Formula & Symmetry & System & Method & Surface energy [J/m2] \\
\hline
AgCu6 & Immm & (100) surface, 3.9 Å film & EAM (force field) & 1.39 \\